DFT results

Formula  System  Functional  Remark  Result
clean Mo(110)  reaction Mo(MeCp)(CO)2(NO) → O* + C8H7MoNO2* (Mo(MeCp)(CO)2(NO) = dicarbonyl(methylcyclopentadienyl)(nitrosyl)molybdenum) at a full inhibitor layer of bis(dimethylamino)dimethylsilane (bound by SiMe2(NMe2)2 → SiC6H17N2* + ½ H2; 2.0 per nm²), 1.54 nm² cell  r²SCAN+rVV10  not checked against measurements; a spectator ligand has slipped on or left its metal; the inhibitors move aside, over an unknown barrier  reaction energy (from the separated reactants to the adsorbed products) -3.31 eV
the reaction W(CH3)5* → W(CH3)4* + CH3* on W(110)  -  RPBE//rev-vdW-DF2  this method puts whole depositions too far uphill  reaction energy (each species adsorbed separately) -0.68 eV
the reaction MoO2(NH)Cl2* → MoO2(NH)Cl* + Cl* on Mo/N-terminated β-Mo2N(001)  -  optB88-vdW//rev-vdW-DF2  this method puts whole depositions too far uphill; the program warned about an electronic state  reaction energy (each species adsorbed separately) -1.16 eV
*CH3CCH2 → *CH2CCH2 + *H on t-WSi2(112) (tetragonal phase, Si-terminated)  -  r²SCAN+rVV10//rev-vdW-DF2  not checked against measurements  reaction energy (each species adsorbed separately) -0.07 eV
amorphous Ta2O5 with 4.7 OH per nm²  reaction O-H* + Ru(PhEt)(Et-chd) → O-Ru(Et-chd)(PhEt·H)* (Ru(PhEt)(Et-chd) = (1-ethyl-1,4-cyclohexadiene)(ethylbenzene)ruthenium), 1.27 nm² cell  optB88-vdW//r²SCAN+rVV10  not checked against measurements; one patch of a glass that a learned potential made; the path runs on past a lower product; the slab has a lower form  reaction energy (from the separated reactants to the adsorbed products) -1.17 eV
the reaction CO* → C* + O* on Ru(10-11)  -  RPBE//rev-vdW-DF2  not checked against measurements  reaction energy (each species adsorbed separately) -0.52 eV
surface reaction AlF* ⟶ Al* + F* on the Al/Ni-terminated NiAl(110) slab  -  RPBE//rev-vdW-DF2  this method puts whole depositions too far uphill  reaction energy (each species adsorbed separately) 1.43 eV
the reaction SiHCH3* → CH3* + SiH* on Si-terminated MnP-type RhSi(011) (axes b < a < c)  -  RPBE//rev-vdW-DF2  not checked against measurements  reaction energy (each species adsorbed separately) -0.12 eV
surface dissociation step C2H6(ad) → 2 CH3(ad) on CoAl(110), Al/Co termination  -  optB88-vdW//rev-vdW-DF2  not checked against measurements  reaction energy (each species adsorbed separately) 0.03 eV
dissociation of Ti(CH3CH(CH3)OH)(NH)* into Ti(NH)* and CH3CH(CH3)OH* on N/Ti-terminated TiN(100)  -  rev-vdW-DF2  this method puts whole depositions too far uphill  reaction energy (each species adsorbed separately) 0.71 eV
the reaction CN* → C* + N* on Ni(111)  -  optB88-vdW//rev-vdW-DF2  not checked against measurements  reaction energy (each species adsorbed separately) 0.45 eV
surface reaction Ru(CH3C(CH2)C(CH2)CH2)(CO)3(ads) → Ru(CO)3(ads) + CH3C(CH2)C(CH2)CH2(ads) on Al-terminated RuAl(100)  -  rev-vdW-DF2  this method puts whole depositions too far uphill  reaction energy (each species adsorbed separately) -1.37 eV
reaction Ni(acac)* → Ni* + acac* on Si-terminated NiSi2(111)  acac: acetylacetonate  optB88-vdW//rev-vdW-DF2  this method puts whole depositions too far uphill  reaction energy (each species adsorbed separately) 0.16 eV
bare GaAs(001)-c(4×4) (β structure)  reaction CBr4(g) → CBr3* + Br* (dissociative adsorption) at the two atoms of one dimer (bare As and bare As), the dimer is the middle one of its block, 1.28 nm² cell  HSE06-D3(BJ)//r²SCAN+rVV10  not checked against measurements  reaction energy (from the separated reactants to the product) -0.68 eV
methylated amorphous SiO2 (a model of SiOCH), with 2.8 Si-CH3 and 1.4 OH per nm²  reaction O-H* + Ru(acac)2(CO)2 → O-Ru(acac)(CO)2* + Hacac (Ru(acac)2(CO)2 = bis(acetylacetonato)dicarbonylruthenium) at a full inhibitor layer of (dimethylamino)trimethylsilane (bound by SiMe3(NMe2) + H* → SiC3H9* + C2H7N; 0.7 per nm²), 1.45 nm² cell  rev-vdW-DF2//r²SCAN+rVV10  not checked against measurements; one patch of a glass that a learned potential made; the slab may have a lower form  reaction energy (from the separated reactants to the adsorbed products) 0.43 eV; reaction energy (from the separated reactants to the separated products) 1.57 eV
a-Si3N4 with 4.3 NH2/nm² and 4.3 NH/nm²  reaction [C5H7O2]* + Mo(CO)6 → [C5H7O2]Mo(CO)5* + CO at a full inhibitor layer of acetylacetone (enol) (bound by Hacac + NH2* → C5H7O2* + NH3; 3.4 per nm²), less one molecule per cell,, 1.16 nm² cell  rev-vdW-DF2//r²SCAN+rVV10  not checked against measurements; its edge-sharing tetrahedra may be unusually reactive; one patch of a glass that a learned potential made; the slab has a lower form  reaction energy (from the separated reactants to the adsorbed products) 0.01 eV; reaction energy (from the separated reactants to the separated products) 0.14 eV
H-terminated Si(001)-(2×1) with a single Sb atom as the dimer partner of the first atom  reaction H* + H* → H2(g) (recombinative desorption) at neighbouring atoms of two dimers in one row (Si-H and Si-H), no H on Sb, 2.36 nm² cell  ωB97M-V//r²SCAN+rVV10  not checked against measurements  reaction energy (to the separated products) 2.73 eV; reaction energy (to the adsorbed products, before desorption) 2.68 eV; desorption energy of the gaseous product 0.06 eV
reaction CO* → C* + O* on Si-terminated IrSi(011) (axes b < a < c)  -  rev-vdW-DF2  not checked against measurements  reaction energy (each species adsorbed separately) 1.82 eV
Si(110) at 1 ML H coverage (one H on every top-layer Si)  reaction PH3 → PH2* + H* (opening one of the surface's Si-Si bonds), 1.25 nm² cell  r²SCAN+rVV10  not checked against measurements  reaction energy (from the separated reactants to the adsorbed products) 0.24 eV
the reaction TaBr2* → TaBr* + Br* on Al-terminated Al3Ta(110)  -  optB88-vdW//rev-vdW-DF2  this method puts whole depositions too far uphill  reaction energy (each species adsorbed separately) 0.41 eV
hydrogenated amorphous silicon-carbon alloy (a-SiC:H) with 42 at.% H (model composition Si40C44H60)  reaction Si-Si + HCl → Si-Cl + H-Si of one molecule with one Si-Si bond, at one 2.49 Å bond picked for a low product, with the attacked Si bonded to 1 H, 2 C and 1 Si, and the leaving Si to 3 C and 1 Si at angles of 98°, 107° and 135° to the bond  r²SCAN on r²SCAN+rVV10 geometries  the same calculation in r2SCAN+rVV10 missed its lab check on reaction energies; the glass is a bond-switching model  reaction energy (from the free gas and the empty glass, negative if favourable) -0.68 eV
N2O* dissociation to NO* + N* at the (0001) surface of cobalt  -  rev-vdW-DF2  not checked against measurements  reaction energy (each species adsorbed separately) -1.77 eV
reaction Zr(N(CH3)2)3* → Zr(N(CH3)2)2* + N(CH3)2* on Si-terminated ZrSi2(021) (axes c < a < b)  -  RPBE//rev-vdW-DF2  this method puts whole depositions too far uphill  reaction energy (each species adsorbed separately) -0.57 eV
CCHCHCHC* dissociation to CCHCHCC* + H* at the (211) surface of iridium  -  r²SCAN+rVV10//rev-vdW-DF2  not checked against measurements  reaction energy (each species adsorbed separately) -0.20 eV
reaction Mo((CH3)3CN)2* → Mo((CH3)3CN)* + (CH3)3CN* on Si-terminated tetragonal MoSi2(112)  -  optB88-vdW//rev-vdW-DF2  this method puts whole depositions too far uphill  reaction energy (each species adsorbed separately) -0.14 eV
amorphous MoO3 surface bearing 4.1 OH groups per square nanometer, a model of the native oxide on Mo metal  reaction O-H* + MoO2(acac)2 → O-MoO2(acac)* + Hacac (MoO2(acac)2 = bis(acetylacetonato)dioxomolybdenum), 1.46 nm² cell  ωB97M-V//r²SCAN+rVV10  not checked against measurements; a structure isn't fully relaxed; one patch of a glass that a learned potential made  reaction energy (from the separated reactants to the separated products) -0.33 eV; desorption energy of the gaseous product 0.56 eV
a-SiN:H ([H] = 20 at.%, cell composition Si44N62H26)  reaction Si-N + HF → Si-F + H-N of one molecule with one Si-N bond, at one 1.8 Å bond picked as typical, with the attacked Si bonded to 4 N, and the leaving N to 3 Si at angles of 113° and 140° to the bond  r²SCAN+rVV10  this method missed its lab check on reaction energies; the glass is a bond-switching model; the attacked bond doesn't fully break  reaction energy (from the free gas and the empty glass, negative if favourable) 0.44 eV
CHC* dissociation to C2* + H* at the (111) surface of rhodium  -  r²SCAN+rVV10//rev-vdW-DF2  not checked against measurements; the slab's lower magnetic state isn't used  reaction energy (each species adsorbed separately) 0.49 eV
SiClN(CH3)2* ⟶ SiN(CH3)2* + Cl* dissociation on the mixed Ru/Si-terminated (110) facet of RuSi (CsCl type)  -  optB88-vdW//rev-vdW-DF2  not checked against measurements  reaction energy (each species adsorbed separately) 0.66 eV
the reaction cyclo[C(O)CCHCHCH]* → CHCHCHCCO* on Cu(111)  -  r²SCAN+rVV10//rev-vdW-DF2  not checked against measurements  reaction energy (each species adsorbed separately) 0.66 eV
otherwise clean Si(001)-2×1  reaction Cl* + H* → HCl(g) (recombinative desorption) at neighbouring atoms of two dimers in one row (Si-Cl and C-H), 2.36 nm² cell  r²SCAN+rVV10  not checked against measurements; a state with two lone dangling bonds may have a lower, spin-polarized form; other bonds change too; the surface rearranged as it relaxed  reaction energy (to the separated products) 2.87 eV; reaction energy (to the adsorbed products, before desorption) 2.58 eV; desorption energy of the gaseous product 0.29 eV
CH3C* → CH3* + C* on Hf/N-terminated HfN(100)  -  RPBE//rev-vdW-DF2  not checked against measurements; the program warned about an electronic state  reaction energy (each species adsorbed separately) -0.34 eV